First-principles data

Pt2ScCa2 (C2/c, no. 15)
functional: r2SCAN
optical dielectric constant (real part, 633 nm): -7.0
imaginary part of the dielectric function at 633 nm: 13

Ba3SrB24 (P4/mmm)
functional: r2SCAN
optical dielectric constant (real part, 633 nm): 12
imaginary part of the dielectric function at 633 nm: 1.9

Ti10Si3As3 (P-62m, no. 189)
functional: r2SCAN
optical dielectric constant (real part, 633 nm): 1.5
imaginary part of the dielectric function at 633 nm: 18

GaAu4Ag2 (Cmmm, no. 65)
functional: r2SCAN
optical dielectric constant (real part, 633 nm): -9.9
imaginary part of the dielectric function at 633 nm: 10

ZnCa2SrN (P4/mmm, no. 123)
functional: r²SCAN+rVV10
optical dielectric constant (real part, 633 nm): 3.4
imaginary part of the dielectric function at 633 nm: 4.6

Rh8Ca3B6 (Fmmm, no. 69)
functional: r2SCAN
optical dielectric constant (real part, 633 nm): 2.0
imaginary part of the dielectric function at 633 nm: 16

ZnCuPdNi (F-43m, no. 216)
functional: r2SCAN
optical dielectric constant (real part, 633 nm): -9.2
imaginary part of the dielectric function at 633 nm: 23

CuIr5Ti6 (Cmmm, no. 65)
functional: r2SCAN
optical dielectric constant (real part, 633 nm): 4.3
imaginary part of the dielectric function at 633 nm: 20

Ag3Sc5 (P63/mcm, no. 193)
functional: r2SCAN
optical dielectric constant (real part, 633 nm): -4.5
imaginary part of the dielectric function at 633 nm: 15

GaCuY2Ge2 (Pmm2, no. 25)
functional: r2SCAN
optical dielectric constant (real part, 633 nm): 2.1
imaginary part of the dielectric function at 633 nm: 20

LaZrAu2Ga2 (P-6m2)
functional: r2SCAN
optical dielectric constant (real part, 633 nm): 5.7
imaginary part of the dielectric function at 633 nm: 17

Ag2Pd4La3 (C2/m, no. 12)
functional: r2SCAN
optical dielectric constant (real part, 633 nm): -2.3
imaginary part of the dielectric function at 633 nm: 14

AlPdY (Pbcm, no. 57)
functional: r2SCAN
optical dielectric constant (real part, 633 nm): -6.8
imaginary part of the dielectric function at 633 nm: 14

SnNi2Sc2 (Immm, no. 71)
functional: r2SCAN
optical dielectric constant (real part, 633 nm): 1.9
imaginary part of the dielectric function at 633 nm: 21

Cu2PdGeSe4 (I-42m)
functional: r2SCAN
optical dielectric constant (real part, 633 nm): 0.35
imaginary part of the dielectric function at 633 nm: 6.0

CrMn2Si (Fm-3m, no. 225)
functional: r2SCAN
optical dielectric constant (real part, 633 nm): 3.6
imaginary part of the dielectric function at 633 nm: 21

Hg2K6O (Fm-3m, no. 225)
functional: r2SCAN
optical dielectric constant (real part, 633 nm): -3.2
imaginary part of the dielectric function at 633 nm: 1.5

filled skutterudite Fe4PrP12
functional: r2SCAN
optical dielectric constant (real part, 633 nm): 24
imaginary part of the dielectric function at 633 nm: 14

YFe3Ga2 (P6/mmm)
functional: r2SCAN
optical dielectric constant (real part, 633 nm): -2.8
imaginary part of the dielectric function at 633 nm: 17

Heusler SnAg2Li (Fm-3m, no. 225)
functional: r2SCAN
optical dielectric constant (real part, 633 nm): 2.3
imaginary part of the dielectric function at 633 nm: 3.8

Pt3Ir2Rh3 (Immm, no. 71)
functional: r2SCAN
optical dielectric constant (real part, 633 nm): -31
imaginary part of the dielectric function at 633 nm: 29

Zn3Pd (Pmmn, no. 59)
functional: r2SCAN
optical dielectric constant (real part, 633 nm): -14
imaginary part of the dielectric function at 633 nm: 12

NiMoCaP2 (I-4m2, no. 119)
functional: r2SCAN
optical dielectric constant (real part, 633 nm): 5.9
imaginary part of the dielectric function at 633 nm: 17

V2Ni6Rh (C2/m)
functional: r2SCAN
optical dielectric constant (real part, 633 nm): -7.1
imaginary part of the dielectric function at 633 nm: 48

AlVTa6 (Pm-3, no. 200)
functional: r2SCAN
optical dielectric constant (real part, 633 nm): -4.8
imaginary part of the dielectric function at 633 nm: 28

AlRuCrV (F-43m, no. 216)
functional: r2SCAN
optical dielectric constant (real part, 633 nm): 13
imaginary part of the dielectric function at 633 nm: 22

Sr2AlSn2 (Ibam)
functional: r2SCAN
optical dielectric constant (real part, 633 nm): 7.9
imaginary part of the dielectric function at 633 nm: 10

Zn3Pt4ScLa2 (P-4m2, no. 115)
functional: r2SCAN
optical dielectric constant (real part, 633 nm): -3.6
imaginary part of the dielectric function at 633 nm: 14

Sn4Pd2Ba3 (C2/m, no. 12)
functional: r2SCAN
optical dielectric constant (real part, 633 nm): 0.68
imaginary part of the dielectric function at 633 nm: 8.9

Au3YSi2 (C2/m, no. 12)
functional: r2SCAN
optical dielectric constant (real part, 633 nm): -1.6
imaginary part of the dielectric function at 633 nm: 19

AuPd3Ca2 (R-3m, no. 166)
functional: r2SCAN
optical dielectric constant (real part, 633 nm): -7.9
imaginary part of the dielectric function at 633 nm: 16

BiAg (P63/mmc, no. 194)
functional: r²SCAN+rVV10
optical dielectric constant (real part, 633 nm): -13
imaginary part of the dielectric function at 633 nm: 9.7